DFT results

[DFT-r2SCAN] TlBiTe2 (No. 166): D_calc = 7.78 g/cm3, formation energy with respect to competing phases = -40 meV per atom, cohesive energy = 2.58 eV/atom [lab value: density = 8.06 g/cm³ (rhombohedral, experimental density)]
[r2SCAN+rVV10] Cu3HgS8 (No. 148): D_calc = 5.22 g/cm3, formation energy with respect to competing phases = 39 meV per atom, cohesive energy = 3.31 eV/atom, N(EF) = 0.45 per eV per atom
[DFT-r2SCAN] Ti2V5Al (No. 123): D_calc = 5.14 g/cm3, formation energy with respect to competing phases = 10 meV per atom, cohesive energy = 4.72 eV/atom, N(EF) = 0.26 per eV per atom
[DFT-r2SCAN] SrCuIn5 (No. 107): D_calc = 6.72 g/cm3, formation energy with respect to competing phases = 14 meV per atom, cohesive energy = 2.82 eV/atom, N(EF) = 0.26 per eV per atom
[DFT-r2SCAN] CaLa3Fe2Ti2P2N6 (P4mm): D_calc = 5.51 g/cm3, cohesive energy = 5.65 eV/atom, N(EF) = 0.33 per eV per atom
[r2SCAN+rVV10] BiMnRhSe4 (No. 160): D_calc = 7.27 g/cm3, formation energy with respect to competing phases = 112 meV per atom, cohesive energy = 3.74 eV/atom
[r2SCAN+rVV10] RhSbTeO6 (No. 9): D_calc = 6.99 g/cm3, formation energy with respect to competing phases = 63 meV per atom, cohesive energy = 4.36 eV/atom
[DFT-r2SCAN] Ti3VMn2C (No. 227): D_calc = 5.52 g/cm3, formation energy with respect to competing phases = 20 meV per atom, cohesive energy = 5.09 eV/atom, N(EF) = 0.70 per eV per atom
[r2SCAN+rVV10] GaS2 (No. 21): D_calc = 3.17 g/cm3, formation energy with respect to competing phases = 78 meV per atom, cohesive energy = 3.66 eV/atom
[DFT-r2SCAN] Ta2NbO8 (C2/m): D_calc = 6.61 g/cm3, formation energy with respect to competing phases = 44 meV per atom, cohesive energy = 6.94 eV/atom
[DFT-r2SCAN] SrCaGe2O6 (Pmn21): D_calc = 5.70 g/cm3, formation energy with respect to competing phases = 84 meV per atom, cohesive energy = 5.28 eV/atom
[DFT-r2SCAN] Sc3O5 (No. 1): D_calc = 3.70 g/cm3, formation energy with respect to competing phases = 87 meV per atom, cohesive energy = 6.82 eV/atom